{"formula": "solid Rh(C6H4F3)(PMe3)(C2H4) (C6H4F3 has SMILES FC(F)(F)[c-]1cccc1)", "case": "molecular crystal, space group Pbca, 8 formula units per primitive cell", "xc": "rev-vdW-DF2", "remark": "this method missed its lab check on differences between like compounds; this functional's sublimation energies depend on the pseudopotentials", "ΔE_sub (static, no vibrations) [kJ mol⁻¹]": 106.3, "estimated sublimation enthalpy ΔH_sub at 298 K (static ΔE_sub − 2RT) [kJ mol⁻¹]": 101.4, "static sublimation energy without molecular relaxation [kJ mol⁻¹]": 114.6, "single-molecule energy change on optimisation in vacuo from the solid-state geometry [kJ mol⁻¹]": -8.3}